Calculated properties

hydroxylated wurtzite ZnO(0001), with 5.6 bridging OH per nm², surface Zn atom (bonded to 4 O; 1.2 Å below the adsorbate-free surface's top heavy atom; one of 5 alike) beside reacted SiHMe3 (split into C3H9Si (on O) and H (on Zn)), coverage 0.92 per nm² by HSE06 ΔSCF on r2SCAN+rVV10 geometries (remark: its lab check passed, but had no case like this; the slab has an unscreened polarization field; the slab's own field lowers the top's lines by roughly 0.2 eV against the substrate's; its calibration, in a metal, may not carry over; other products may be lower) → BE(Zn 2p3/2) relative to E_vac of the surface prior to adsorption (single-line experimental calibration) 1024.65 eV